Computed values

When the As PKA in gallium arsenide (GaAs) in F-43m (individual trajectory, 144-atom cell, T = 0 K, struck atom bound to 4 Ga atoms and given 10.9 eV of kinetic energy, directed about 3° from [-1-1-1] and 3° from the direction of a bonding partner, Ga atom 2.5 Å forward along the recoil axis at a lateral offset of 0.1 Å) is calculated with RPBE on r²SCAN geometries (remark: not checked against measurements), the trajectory's peak potential energy above that of the defect-free crystal is 7.67 eV.
We ran scalar-relativistic r²SCAN on a free pair of neutral vanadium and cesium atoms (vs. Ecm, classical scattering on the repulsive part of V(r), lowest state found) (remark: not checked against measurements) and found that its σMT(E = 100 eV) is 4.76 Å², its σMT(E = 300 eV) is 2.90 Å², its σMT(E = 1000 eV) is 1.50 Å² and its σMT(E = 3000 eV) is 0.775 Å².